wurtzite AlN (space group P63mc), Cr on Al's site, charge 0, spin 3/2, about Cs symmetry, nucleus: Cr with 4 N at 1.95 to 1.98 Å, part of the defect and with the most spin
functional: DFT-HSE06
remark: transition-metal guests' couplings missed their lab check; the orbital term is left out, and may be large
⁵³Cr isotropic HFCC a_iso: 22.1 MHz
b(⁵³Cr) (hyperfine convention A∥ = a_iso + 2b): 4.48 MHz